Simulation summary

With GGA-PBEsol, we obtain for AlGa3As3Sb (R3m, No. 160) (under +2.4% shear between [0001] and [1-100]) a ΔE vs. the undeformed cell of 1.465 meV per atom and a shear stress τ of 0.818 GPa.
With SCAN+rVV10, we obtain for Al2GaInN4 (R3m, No. 160) (-3.6% (0001) biaxial strain, out-of-plane dimension fixed) a ΔE vs. the undeformed cell of 47.15 meV per atom and an avg. in-plane stress (+ = tension) of -18.72 GPa.